| Formula | Space group | System | Functional | Result |
|---|---|---|---|---|
| WMoRh<sub>2</sub>Co<sub>4</sub> | Amm2, No. 38 | - | HSEsol | near-Fermi-level density of states (DOS, window half-width ≈ 0.4 eV) 0.399 states/eV per atom; DOS spin polarization near E<sub>F</sub> 2.33 %; largest atomic spin magnetic moment 1.629 μ_B |
| Ca<sub>3</sub>Ga<sub>3</sub>Si | P-1, No. 2 | neutral gallium vacancy (V<sub>Ga</sub>) (next to 2 Ga), supercell size: 28 atoms | r2SCAN+SOC | near-Fermi-level density of states (DOS, window half-width ≈ 0.4 eV) 0.479 states/eV per atom |
| Sr<sub>2</sub>AgGa<sub>3</sub> | Fmmm, No. 69 | zinc replacing gallium (Zn<sub>Ga</sub>) (site 1 of 2), substitution level 1/18 | vdW-DF-C09 | near-Fermi-level density of states (DOS, window half-width ≈ 0.4 eV) 0.593 states/eV per atom |
| Pd<sub>2</sub>GeSi | P4mm, No. 99 | platinum replacing palladium (Pt<sub>Pd</sub>) (10-fold site), substitution level 1/16 | HSE06 | near-Fermi-level density of states (DOS, window half-width ≈ 0.4 eV) 0.216 states/eV per atom |
| Cs<sub>2</sub>TcF<sub>6</sub> | P-3m1, No. 164 | - | r2SCAN | near-Fermi-level density of states (DOS, window half-width ≈ 0.4 eV) 0.934 states/eV per atom |
| Nb<sub>2</sub>CuCS<sub>2</sub> | P3m1, No. 156 | neutral copper antisite on the sulfur site (Cu<sub>S</sub>) (6-fold site), supercell size: 24 atoms | HSE06 | near-Fermi-level density of states (DOS, window half-width ≈ 0.4 eV) 0.245 states/eV per atom |
| Hf<sub>3</sub>TaS<sub>2</sub>Se<sub>6</sub> | P2/m, No. 10 | neutral selenium vacancy (V<sub>Se</sub>) (next to 1 Hf and 2 Ta), supercell size: 36 atoms | r2SCAN+D3(BJ) | near-Fermi-level density of states (DOS, window half-width ≈ 0.4 eV) 0.241 states/eV per atom |
| NbPtCu | P-6m2, No. 187 | neutral platinum vacancy (V<sub>Pt</sub>), supercell size: 36 atoms | optPBE-vdW | near-Fermi-level density of states (DOS, window half-width ≈ 0.4 eV) 0.565 states/eV per atom |
| Y<sub>2</sub>AuIn<sub>8</sub> | Cmmm, No. 65 | zirconium replacing yttrium (Zr<sub>Y</sub>), substitution level 1/6 | N12 | near-Fermi-level density of states (DOS, window half-width ≈ 0.4 eV) 0.447 states/eV per atom |
| LaScNi2Ga2 | P-3m1 | neutral Sc vacancy, 24-atom cell | r2SCAN | near-Fermi-level density of states (DOS, window half-width ≈ 0.4 eV) 0.761 states/eV per atom |
| Mg<sub>2</sub>CuGa<sub>8</sub> | Cmmm, No. 65 | - | N12 | near-Fermi-level density of states (DOS, window half-width ≈ 0.4 eV) 0.368 states/eV per atom |
| Y<sub>2</sub>CuGeBi | P6<sub>3</sub>/mmc, No. 194 | lanthanum replacing yttrium (La<sub>Y</sub>), substitution level 1/12 | r2SCAN+SOC | near-Fermi-level density of states (DOS, window half-width ≈ 0.4 eV) 0.248 states/eV per atom |
| CoSn<sub>2</sub> | I4/mcm, No. 140 | niobium replacing tin (Nb<sub>Sn</sub>), substitution level 1/16 | TM | near-Fermi-level density of states (DOS, window half-width ≈ 0.4 eV) 0.570 states/eV per atom |
| Mg<sub>14</sub>GaSn | P-6m2, No. 187 | neutral nitrogen interstitial (N<sub>i</sub>), supercell size: 32 atoms | HSE06 | near-Fermi-level density of states (DOS, window half-width ≈ 0.4 eV) 0.348 states/eV per atom |
| HfTi<sub>5</sub>C<sub>3</sub> | C2/m, No. 12 | zirconium replacing hafnium (Zr<sub>Hf</sub>), substitution level 1/4 | HSE06 | near-Fermi-level density of states (DOS, window half-width ≈ 0.4 eV) 0.433 states/eV per atom |
| YRh<sub>6</sub>Si<sub>4</sub> | P-6m2, No. 187 | iron replacing rhodium (Fe<sub>Rh</sub>) (4-fold site), substitution level 1/18 | optB88-vdW | near-Fermi-level density of states (DOS, window half-width ≈ 0.4 eV) 0.434 states/eV per atom |